Calculated properties

We ran r2SCAN on N (interstitial) at the CoSi2(111)∥Ti(0001) coincidence interface (CoSi2 termination: Si) (one solute atom per 0.86 nm², matched at 7:12 surface cells, rotated by 10.9°, Ti strained by -2.2% and -2.2%) (remark: not checked against measurements; an idealized interface, with no sites tried inside the Ti; the partner has distorted; the fracture surfaces are metastable; the host has moments that may be an artifact; the interface was relaxed in a higher electronic state; the conductor would break within itself first) and found that its free-surface segregation energy from its most stable form, which pushes one Co off its site into an interstice, in bulk CoSi2 (negative if bound) (solute on the Ti fracture surface) is -5.04 eV.